monoclinic zirconium(IV) oxide, carbon–magnesium complex (C_O–Mg_Zr), net charge 0, oxygen site of coordination number 3, defect symmetry C1 by HSE06 at r2SCAN's lattice => carbon–oxygen bond distance in the defect center 1.309 Å